Calculated properties

rev-vdW-DF2 predicts that adsorbed Al(CH<sub>3</sub>)<sub>2</sub> on Al-terminated Al<sub>3</sub>Ti(110) carrying 15.0 pre-adsorbed F per nm² (1.4 nm² of surface per periodic cell) (remark: the surface itself rearranges; the layer has a lower arrangement that the search missed; may include a further rebuilding of the surface) has an intra-adsorbate Al–C bond length of 1.95 Å and an intra-adsorbate C–H bond length of 1.10 Å.